{"formula": "Ba4AuSbI2", "sg": "P2/m", "xc": "r2SCAN+rVV10", "D(E_F) with spin-orbit interaction [per eV per atom]": 0.26}
{"formula": "γ′-GaSe", "sg": "R-3m", "xc": "r2SCAN+SOC", "thermopower of the undoped material at 600 K assuming DOS-proportional scattering [μV K⁻¹]": -880}
{"formula": "Ca4Ag2AuZn", "sg": "R-3m", "xc": "r2SCAN", "Au-site V_zz [×10²¹ V/m²]": 1.80, "η_Q(Au)": 0.00, "absolute value of eQV_zz/h at the gold nucleus [MHz]": 23.8, "highest zero-field quadrupole resonance frequency of the Au nuclei [MHz]": 11.9}
{"formula": "trigonal Pt2ZrO6", "sg": "P-31m", "xc": "r2SCAN", "polaron-renormalized hole effective mass [m_0]": 6.9}
{"formula": "orthorhombic Ba2MgAl", "sg": "Cmcm", "xc": "r2SCAN", "Ba-site V_zz [×10²¹ V/m²]": 4.27, "η_Q(Ba)": 0.31, "absolute value of eQV_zz/h at the barium nucleus [MHz]": 24.4, "highest zero-field quadrupole resonance frequency of the Ba nuclei [MHz]": 12.4, "Mg-site V_zz [×10²¹ V/m²]": -1.88, "η_Q(Mg)": 0.52}
{"formula": "orthorhombic SrPtZn2Ge", "sg": "Imm2", "xc": "r2SCAN", "Pt-site V_zz [×10²¹ V/m²]": -6.85, "η_Q(Pt)": 0.17}
{"formula": "chalcopyrite BeGeAs2", "xc": "r2SCAN", "rms thermal displacement of Be atoms parallel to c at 298 K [Å]": 0.091, "rms vibrational amplitude of beryllium in a direction perpendicular to c at 298 K [Å]": 0.092, "rms thermal displacement of Ge atoms parallel to c at 298 K [Å]": 0.077, "rms vibrational amplitude of germanium in a direction perpendicular to c at 298 K [Å]": 0.078, "rms thermal displacement of As atoms parallel to c at 298 K [Å]": 0.077, "rms vibrational amplitude of arsenic in a direction perpendicular to c at 298 K [Å]": 0.077}
{"formula": "Ba2Pt4GaSn3", "sg": "P-4m2", "xc": "r2SCAN", "η_Q(Ba)": 0.10}
{"formula": "rhombohedral RbHoO2", "sg": "R-3m", "xc": "r2SCAN", "integrated intensity of the strongest Raman line as a percentage of the total": 98}
{"formula": "monoclinic CuV2Te4", "sg": "Pm", "xc": "r2SCAN", "Curie temperature [K]": 317}
{"formula": "monoclinic BaSc2Si3O10", "sg": "P21/m", "case": "conduction-band electrons", "xc": "HSE06+SOC", "remark": "The electrons are so heavy that they may hop rather than move in bands, which the calculation assumes", "Seebeck coefficient S at T = 300 K and doping concentration 1e+18 cm⁻³ [μV K⁻¹]": -781, "Seebeck coefficient S at T = 300 K and doping concentration 1e+19 cm⁻³ [μV K⁻¹]": -583, "Seebeck coefficient S at T = 300 K and doping concentration 1e+20 cm⁻³ [μV K⁻¹]": -385, "Seebeck coefficient S at T = 300 K and doping concentration 1e+21 cm⁻³ [μV K⁻¹]": -193}
{"formula": "R-3m Ge4As2Te7(0001) on Cmcm BaPdS2(110)", "xc": "r2SCAN+rVV10 with HSE06 band edges", "valence-band offset (Ge4As2Te7 minus BaPdS2) [eV]": 0.51, "conduction-band offset (Ge4As2Te7 minus BaPdS2) [eV]": -0.57}
{"formula": "cubic PbSe (110)/cubic InP (110)", "xc": "r2SCAN+rVV10 with HSE06 band edges", "remark": "this method missed its lab check", "conduction-band offset (PbSe minus InP) [eV]": -0.82}
{"formula": "tetragonal CaMnCoSi2", "sg": "I-4m2", "xc": "r2SCAN+SOC", "magnetic anisotropy constant K [MJ/m³]": 0.72, "magnetocrystalline anisotropy energy [meV per magnetic atom]": 0.18, "magnetic anisotropy field H_K [T]": 5.0, "magnetic hardness parameter √(K/(μ₀M_s²))": 2.63, "upper bound on (BH)_max [kJ/m³]": 26}
{"formula": "HfMo2 in contact with InAlAs2 (110)", "xc": "r2SCAN with HSE06 band edges", "remark": "this method failed its lab check", "n-type Schottky barrier height [eV]": 0.40, "p-type Schottky barrier height [eV]": 0.96}
{"formula": "tetragonal LaCeAg2Sb4", "sg": "P4mm", "case": "Sb-121 Mossbauer data", "xc": "r2SCAN+rVV10", "site-averaged isomer shift δ_IS (rel. to InSb) [mm/s]": -0.03}
{"formula": "rhombohedral CaNiF6", "sg": "R-3", "case": "hole-type charge carriers", "xc": "HSE06+SOC", "remark": "The holes are so heavy that they may hop rather than move in bands, which the calculation assumes", "Seebeck coefficient S at T = 600 K and doping concentration 1e+18 cm⁻³ [μV K⁻¹]": 877, "Seebeck coefficient S at T = 600 K and doping concentration 1e+19 cm⁻³ [μV K⁻¹]": 678, "Seebeck coefficient S at T = 600 K and doping concentration 1e+20 cm⁻³ [μV K⁻¹]": 480, "Seebeck coefficient S at T = 600 K and doping concentration 1e+21 cm⁻³ [μV K⁻¹]": 281}
{"formula": "1L Bi2Te3/IrO2 (110)", "xc": "r2SCAN+rVV10 with HSE06 band edges", "remark": "the sheet didn't stay whole; this method failed a lab check: a barrier's change between two contacts, against spectra", "n-type Schottky barrier height [eV]": -0.35, "p-type Schottky barrier height [eV]": 0.788}
{"formula": "tetragonal TaAuZn", "sg": "P4/nmm", "xc": "r2SCAN", "absolute value of eQV_zz/h at the gold nucleus [MHz]": 10.2, "highest zero-field quadrupole resonance frequency of the Au nuclei [MHz]": 5.10}
{"formula": "monoclinic Li3AgNp2Se6", "sg": "C2/m", "xc": "r2SCAN", "cell volume per atom [Å^3/atom]": 23.0}
{"formula": "Fm-3m PbTe(111) on C2/c Ta2O5(110)", "xc": "r2SCAN+rVV10 with HSE06 band edges", "remark": "this method missed its lab check", "conduction-band offset (PbTe minus Ta2O5) [eV]": -1.41}
{"formula": "monoclinic MgCo3FeO8", "sg": "C2/m", "xc": "r2SCAN+U", "minimum Co–O interatomic distance [Å]": 1.87, "minimum Fe–O interatomic distance [Å]": 2.01, "minimum Mg–O interatomic distance [Å]": 2.09}
{"formula": "monoclinic V4CrFe", "sg": "C2/m", "xc": "r2SCAN+SOC", "Fe orbital magnetic moment (spin quantization axis along b) [Bohr magnetons]": 0.028, "orbital moment per Fe atom for M ∥ [0.01 0 1] [Bohr magnetons]": 0.029}
{"formula": "tetragonal barium titanate", "sg": "P4mm", "case": "point defect Ba_i", "xc": "r2SCAN with HSE06 band edges", "remark": "By its imaginary polar vibration the perfect crystal would distort at 0 K, and these numbers are for the undistorted form", "(+2/+1) CTL above the VBM [eV]": 3.31, "(+1/0) CTL above the VBM [eV]": 3.31}
{"formula": "hexagonal MgIrAs", "sg": "P-62m", "xc": "r2SCAN", "absolute value of eQV_zz/h at the iridium nucleus [MHz]": 138, "highest zero-field quadrupole resonance frequency of the Ir nuclei [MHz]": 79.8}
{"formula": "Ta2IrTe6", "sg": "C2/m", "xc": "r2SCAN+rVV10", "Ir-site V_zz [×10²¹ V/m²]": -11.6, "η_Q(Ir)": 0.50, "absolute value of eQV_zz/h at the iridium nucleus [MHz]": 230, "highest zero-field quadrupole resonance frequency of the Ir nuclei [MHz]": 120}
{"formula": "tetragonal CsKBr2F2", "sg": "I4mm", "xc": "r2SCAN+rVV10 shifted to the HSE06 gap", "Abbe number (ν_d)": 21}
{"formula": "triclinic Y3CuO6", "sg": "P-1", "xc": "r2SCAN", "hole polaron coupling constant (Froehlich alpha)": 4.40, "hole-polaron binding energy E_b [meV]": 268}
{"formula": "InSbS", "sg": "C2/m", "case": "interstitial H", "xc": "DD-RSH-CAM", "(+1/-1) CTL below the CBM [eV]": 0.52}
{"formula": "orthorhombic NaHgAuSe2", "sg": "Pccm", "case": "Au-197 Mossbauer data", "xc": "r2SCAN+rVV10", "QS(Au) [mm/s]": -5.79, "Au-site V_zz [×10²¹ V/m²]": -54.6, "η_Q(Au)": 0.01}
{"formula": "hexagonal Zr6MnP2", "sg": "P-62m", "xc": "r2SCAN+SOC", "magnetic anisotropy constant K [MJ/m³]": 0.074, "magnetocrystalline anisotropy energy [meV per magnetic atom]": 0.079}
{"formula": "trigonal TeSe2", "sg": "P-3m1", "xc": "r2SCAN+SOC", "remark": "The undoped crystal's own electrons and holes change the coefficient by 10 μV/K or more up to 10¹⁹ per cm³ at 300 K, up to 10²⁰ at 600 K and up to 10²⁰ at 900 K, and the second set's often at heavier doping and lower temperature too. Those values hang on the gap, and on giving electrons and holes the same relaxation time. r2SCAN usually makes a gap too narrow. HSE06 gives these bands a gap of 0.15 eV", "thermoelectric power of the undoped crystal at 300 K [μV K⁻¹]": 6}